Calculations on CsRbMgHg2Te4 in Ima2 with Meep, on r2SCAN+rVV10 with the gap of HSE06 yield a WGP extinction ratio at 248 nm of 37.1 dB and a WGP transmittance at 248 nm of 43 %. Calculations on tetragonal TiPbO3 in P4mm with Meep, on r2SCAN with the gap of HSE06 yield a WGP extinction ratio at 248 nm of 23.7 dB and a WGP transmittance at 248 nm of 41 %. With Meep, on r2SCAN with the gap of HSE06, we obtain for bixbyite In2O3 a WGP extinction ratio at 248 nm of 7.2 dB and a WGP transmittance at 248 nm of 74 %. Calculations on VNaN2 in I-42d (gap: HSE06, wavelength: 248, period: 100, width: 30, height: 150) with Meep, on r2SCAN with the gap of HSE06 yield a WGP extinction ratio at 248 nm of 19.6 dB and a WGP transmittance at 248 nm of 48 %. Calculations on baddeleyite-type NbON in P21/c (gap: HSE06, wavelength: 248, period: 100, width: 30, height: 150) with an index that was given by hand (remark: with an index that was given by hand) yield a WGP extinction ratio at 248 nm of 56.4 dB, a WGP transmittance at 248 nm of 41 %, a Re(ñ) of the film at 248 nm of 2.80 and an optical constant k of the film at 248 nm of 1.64. With Meep, on r2SCAN with the gap of HSE06, we obtain for AlIn2AgLi2Te6 in I-42d a WGP extinction ratio at 248 nm of 51.7 dB and a WGP transmittance at 248 nm of 41 %. With Meep, on r2SCAN+U with the gap of HSE06, we obtain for V2CdO6 in C2/m a WGP extinction ratio at 248 nm of 20.9 dB and a WGP transmittance at 248 nm of 51 %. Calculations on GaCsTe2 in I4/mcm with Meep, on r2SCAN+rVV10 with the gap of HSE06 yield a WGP extinction ratio at 248 nm of 42.4 dB and a WGP transmittance at 248 nm of 38 %. With Meep, on r2SCAN+D4, we obtain for MoW2B3 in Cmcm a WGP extinction ratio at 248 nm of 40.8 dB and a WGP transmittance at 248 nm of 40 %. With Meep, on r2SCAN with the gap of HSE06, we obtain for NbTa2N5 in Cmcm a WGP extinction ratio at 248 nm of 44.4 dB and a WGP transmittance at 248 nm of 40 %. Calculations on CoCuO2 delafossite (gap: HSE06, wavelength: 248, period: 100, width: 30, height: 150) with an index that was given by hand (remark: with an index that was given by hand) yield a WGP extinction ratio at 248 nm of 62.9 dB, a WGP transmittance at 248 nm of 41 %, a Re(ñ) of the film at 248 nm of 2.78 and an optical constant k of the film at 248 nm of 1.62. Calculations on KBaPb2Hf2TiTaS12 in P1 with Meep, on r2SCAN with the gap of HSE06 yield a WGP extinction ratio at 248 nm of 27.8 dB and a WGP transmittance at 248 nm of 44 %. Calculations on MgCa2Sr6Te9 in P-3m1 with Meep, on r2SCAN with the gap of HSE06 yield a WGP extinction ratio at 248 nm of 52.7 dB and a WGP transmittance at 248 nm of 42 %. Calculations on PdPbO2 in Imma (gap: HSE06, wavelength: 248, period: 100, width: 30, height: 150) with an index that was given by hand (remark: with an index that was given by hand) yield a WGP extinction ratio at 248 nm of 59.5 dB, a WGP transmittance at 248 nm of 41 %, a Re(ñ) of the film at 248 nm of 2.77 and an optical constant k of the film at 248 nm of 1.63. Calculations on W2Re4B3 in Ima2 with Meep, on r2SCAN+rVV10 yield a WGP extinction ratio at 248 nm of 36.4 dB and a WGP transmittance at 248 nm of 45 %. With an index that was given by hand, we obtain for MgSrPF in P4/nmm (gap: HSE06, wavelength: 248, period: 100, width: 30, height: 150) (remark: a lower bound, with an index that was given by hand) a WGP extinction ratio at 248 nm of 66.1 dB.